Calculated properties

According to DFT-r2SCAN, tetragonal Ta3Ge2 (P4/mbm) has a mean Bader basin volume (Ta) of 15.9 Å³ and a mean Bader basin volume (Ge) of 17.3 Å³.
According to r2SCAN+rVV10, tetragonal OsO4 (I-42m) has a mean Bader basin volume (Os) of 11.9 Å³ and a mean Bader basin volume (O) of 15.8 Å³.
According to r2SCAN+rVV10, monoclinic HgRuBr6 (C2/m) has a mean Bader basin volume (Hg) of 22.2 Å³, a mean Bader basin volume (Ru) of 13.9 Å³ and a mean Bader basin volume (Br) of 32.6 Å³.
According to DFT-r2SCAN, monoclinic FrF5 (C2/c) has a mean Bader basin volume (Fr) of 38.6 Å³ and a mean Bader basin volume (F) of 14.4 Å³.
According to DFT-r2SCAN, orthorhombic V5Rh6Ga (Immm) has a mean Bader basin volume (V) of 9.8 Å³, a mean Bader basin volume (Rh) of 17.1 Å³ and a mean Bader basin volume (Ga) of 10.9 Å³.
At the r2SCAN+rVV10 level, C10H4Br4N2 (P-1) shows a mean Bader basin volume (C) of 9.6 Å³, a mean Bader basin volume (H) of 6.4 Å³, a mean Bader basin volume (N) of 16.5 Å³ and a mean Bader basin volume (Br) of 34.0 Å³.
At the DFT-r2SCAN level, cubic FeNi7 (Fm-3m) shows a mean Bader basin volume (Fe) of 10.1 Å³ and a mean Bader basin volume (Ni) of 10.8 Å³.
According to DFT-r2SCAN, Ta6MnAl6 (R-3m) has a mean Bader basin volume (Ta) of 18.3 Å³, a mean Bader basin volume (Mn) of 22.2 Å³ and a mean Bader basin volume (Al) of 12.4 Å³.
According to DFT-r2SCAN, orthorhombic VPdPt (Cmcm) has a mean Bader basin volume (V) of 9.7 Å³, a mean Bader basin volume (Pd) of 15.2 Å³ and a mean Bader basin volume (Pt) of 18.7 Å³.
At the DFT-r2SCAN level, Ba2RhAgIn6 (P-3m1) shows a mean Bader basin volume (Ba) of 28.3 Å³, a mean Bader basin volume (Rh) of 21.6 Å³, a mean Bader basin volume (Ag) of 22.8 Å³ and a mean Bader basin volume (In) of 28.8 Å³.
According to r2SCAN+rVV10, RaPo (Fm-3m) has a mean Bader basin volume (Ra) of 35.7 Å³ and a mean Bader basin volume (Po) of 63.5 Å³.
According to DFT-r2SCAN, Rh5Pt6Zn (Immm) has a mean Bader basin volume (Rh) of 13.7 Å³, a mean Bader basin volume (Pt) of 16.0 Å³ and a mean Bader basin volume (Zn) of 9.8 Å³.
According to r2SCAN+rVV10, Ag3Te2Se4 (C2/m) has a mean Bader basin volume (Ag) of 19.4 Å³, a mean Bader basin volume (Te) of 31.3 Å³ and a mean Bader basin volume (Se) of 26.0 Å³.
According to r2SCAN+rVV10, monoclinic TiIrSe4 (C2/m) has a mean Bader basin volume (Ti) of 9.4 Å³, a mean Bader basin volume (Ir) of 16.9 Å³ and a mean Bader basin volume (Se) of 25.2 Å³.
At the DFT-r2SCAN level, CuV2Se4 (Fd-3m) shows a mean Bader basin volume (Cu) of 14.6 Å³, a mean Bader basin volume (V) of 10.5 Å³ and a mean Bader basin volume (Se) of 26.3 Å³.
According to DFT-r2SCAN, monoclinic Ca2AmSbO6 (Pc) has a mean Bader basin volume (Ca) of 11.6 Å³, a mean Bader basin volume (Am) of 17.8 Å³, a mean Bader basin volume (Sb) of 8.8 Å³ and a mean Bader basin volume (O) of 14.0 Å³.
According to DFT-r2SCAN, rhombohedral Ag6HgF12 (R-3) has a mean Bader basin volume (Ag) of 17.2 Å³, a mean Bader basin volume (Hg) of 18.0 Å³ and a mean Bader basin volume (F) of 13.7 Å³.
According to DFT-r2SCAN, Y2Ru2Zn15 (R-3m) has a mean Bader basin volume (Y) of 16.3 Å³, a mean Bader basin volume (Ru) of 18.3 Å³ and a mean Bader basin volume (Zn) of 14.8 Å³.
At the r2SCAN+rVV10 level, monoclinic C6H10F6N2Si (P2/c) shows a mean Bader basin volume (N) of 11.9 Å³, a mean Bader basin volume (H) of 3.7 Å³, a mean Bader basin volume (Si) of 2.3 Å³, a mean Bader basin volume (C) of 10.8 Å³ and a mean Bader basin volume (F) of 14.2 Å³.
At the DFT-r2SCAN level, tetragonal SrRuPdAs2 (I-4m2) shows a mean Bader basin volume (Sr) of 19.3 Å³, a mean Bader basin volume (Ru) of 18.6 Å³, a mean Bader basin volume (Pd) of 18.2 Å³ and a mean Bader basin volume (As) of 22.8 Å³.
According to DFT-r2SCAN, monoclinic KAcW2O8 (C2/m) has a mean Bader basin volume (K) of 20.1 Å³, a mean Bader basin volume (Ac) of 21.0 Å³, a mean Bader basin volume (W) of 9.1 Å³ and a mean Bader basin volume (O) of 15.2 Å³.
At the DFT-r2SCAN level, Sr5(AsO4)3Cl (P63/m) shows a mean Bader basin volume (Sr) of 17.1 Å³, a mean Bader basin volume (As) of 7.8 Å³, a mean Bader basin volume (O) of 16.0 Å³ and a mean Bader basin volume (Cl) of 29.1 Å³.
At the r2SCAN+rVV10 level, tetragonal K2PaUS6 (P4/mmm) shows a mean Bader basin volume (K) of 23.3 Å³, a mean Bader basin volume (Pa) of 18.4 Å³, a mean Bader basin volume (U) of 18.2 Å³ and a mean Bader basin volume (S) of 32.9 Å³.
At the DFT-r2SCAN level, langbeinite-type Rb2Cd2Be3F12 shows a mean Bader basin volume (Rb) of 26.9 Å³, a mean Bader basin volume (Cd) of 14.6 Å³, a mean Bader basin volume (Be) of 1.3 Å³ and a mean Bader basin volume (F) of 16.0 Å³.
At the r2SCAN+rVV10 level, Ba2MgTe3 (Pnma) shows a mean Bader basin volume (Ba) of 29.5 Å³, a mean Bader basin volume (Mg) of 7.3 Å³ and a mean Bader basin volume (Te) of 52.3 Å³.
According to DFT-r2SCAN, orthorhombic Sc3HfIr2 (Pmc2_1) has a mean Bader basin volume (Sc) of 11.6 Å³, a mean Bader basin volume (Hf) of 16.3 Å³ and a mean Bader basin volume (Ir) of 33.9 Å³.
According to DFT-r2SCAN, monoclinic CuAu2Sn4 (C2/m) has a mean Bader basin volume (Cu) of 14.6 Å³, a mean Bader basin volume (Au) of 24.7 Å³ and a mean Bader basin volume (Sn) of 23.7 Å³.
At the DFT-r2SCAN level, monoclinic YB12H12 (C2/c) shows a mean Bader basin volume (Y) of 19.6 Å³, a mean Bader basin volume (B) of 6.7 Å³ and a mean Bader basin volume (H) of 10.9 Å³.
At the DFT-r2SCAN level, orthorhombic K5NbO4Cl2 (Amm2) shows a mean Bader basin volume (K) of 20.9 Å³, a mean Bader basin volume (Nb) of 12.4 Å³, a mean Bader basin volume (O) of 21.2 Å³ and a mean Bader basin volume (Cl) of 35.0 Å³.
According to DFT-r2SCAN, tetragonal SrCaLa2Co (P4/mmm) has a mean Bader basin volume (Sr) of 25.7 Å³, a mean Bader basin volume (Ca) of 41.6 Å³, a mean Bader basin volume (La) of 41.0 Å³ and a mean Bader basin volume (Co) of 31.9 Å³.
According to r2SCAN+rVV10, orthorhombic AgAu2PS4 (I222) has a mean Bader basin volume (Ag) of 20.0 Å³, a mean Bader basin volume (Au) of 24.2 Å³, a mean Bader basin volume (P) of 10.8 Å³ and a mean Bader basin volume (S) of 23.1 Å³.
According to DFT-r2SCAN, Ba2CuSi (Amm2) has a mean Bader basin volume (Ba) of 32.5 Å³, a mean Bader basin volume (Cu) of 25.8 Å³ and a mean Bader basin volume (Si) of 33.3 Å³.